Simulation summary

Pa₃LuN₄ (space group P4/nmm, no. 129); DFT (PBEsol); volume 14.3 Å3/atom
Ta₄LiB₅ (space group Cmcm, no. 63); DFT (r2SCAN); incompressibility 221 GPa
CoFe₃Sc₂ (space group P6₃/mmc, no. 194); DFT (r2SCAN); volumetric mass density 6.02 g cm⁻³; E_hull (compound itself excluded from the hull) 22 meV/atom; atomization energy per atom 4.69 eV/atom; D(EF) 0.37 per eV per atom
Sr₃BaGe₂ (space group P2₁/m, no. 11); DFT (r2SCAN); net magnetization 0.00 μ_B/atom
AgCd2BS4 (space group I-42m), (110) surface; DFT (r2SCAN); surface energy γ 0.40 J m-2
TiSi₂N₄ (space group R3̄, no. 148); hybrid DFT (HSE06); net magnetization 0.00 μ_B/atom
Ti₂Pt₂Li₂O₉ (space group P3̄c1, no. 165); DFT (r2SCAN); net magnetization 0.00 μ_B/atom
Al₅Cu₂Li₃S₁₀ (space group Pna2₁, no. 33); DD-RSH-CAM with spin-orbit coupling; calculated bandgap 4.86 eV
Cd₃Mg₃Te₂Se₄ (space group P4̄m2, no. 115); r2SCAN+rVV10; net magnetization 0.00 μ_B/atom
BeZnS₂ (space group I4̄2d, no. 122), phosphorus-on-sulfur substitution (P_S); the study of a defect (r2SCAN+rVV10, against HSE06's band edges, with one trapped carrier's self-interaction removed); defect formation energy for a midgap Fermi level, minimized over the allowed atomic chemical potentials 0.77 eV
Sn₃Pb₅La₂ (space group Cmmm, no. 65); DFT (r2SCAN); volumetric mass density 9.25 g cm⁻³; E_hull (compound itself excluded from the hull) 21 meV/atom; atomization energy per atom 3.60 eV/atom; D(EF) 0.45 per eV per atom
Al₃CuBaSi₃O₁₂ (space group P3̄, no. 147), (0001) facet, on: cation; DFT (r2SCAN); adsorption energy E_ads of H₂O on a surface metal or metalloid cation -0.82 eV; adsorption energy E_ads of NH₃ on a surface metal or metalloid cation -0.69 eV; relative energy of adsorption ΔEad(H₂O) − ΔEad(NH₃) at a surface metal or metalloid ion -0.13 eV
W₄Rb₄O₁₃ (space group P4/mmm, no. 123); DFT (r2SCAN); shear modulus μ 58 GPa; elastic modulus 152 GPa
InCo₄Nb (space group F4̄3m, no. 216); DFT (r2SCAN); maximum atomic magnetic moment μ_max 1.76 μB; Js 0.89 T; magnitude of the spin polarization at the Fermi level 88 %; min(E_non-FM) − EFM 15.4 meV per magnetic atom
ZnIrBa (space group P4/nmm, no. 129); DFT (r2SCAN); volume 23.9 Å3/atom
Cm₃TaO₇ (space group C222₁, no. 20); DFT (r2SCAN); shear modulus μ 76 GPa; elastic modulus 193 GPa
Ti₂CaO₅ (space group Pnma, no. 62); hybrid DFT (HSE06); calculated minimum direct band gap 4.58 eV; volumetric mass density 3.75 g cm⁻³; E_hull (compound itself excluded from the hull) 36 meV/atom
VGaI₂Br (space group Cmcm, no. 63); hybrid DFT (HSE06); calculated minimum direct band gap 2.47 eV
K15Sc7Ir8O30 (space group C2/m); hybrid DFT (HSE06); volume 13.1 Å3/atom
Li9In2N5 (space group P-1); DFT (r2SCAN); calculated bandgap 1.64 eV
Al₃Zn₂Cd₂Cu₃Te₈Se₂ (space group C2, no. 5); DFT (r2SCAN); electronic part of the relative permittivity at the r²SCAN level 8.12
Se₁₆O₃₁ (space group P1, no. 1); r2SCAN+rVV10; net magnetization 0.00 μ_B/atom
Al₅Cu₃As₂Se₆ (space group I2₁3, no. 199); r2SCAN+rVV10; shear modulus μ 34 GPa; elastic modulus 89 GPa
Fe₂Ba₂OSe₂F₂ (space group I4/mmm, no. 139); hybrid DFT (HSE06); calculated minimum direct band gap 3.17 eV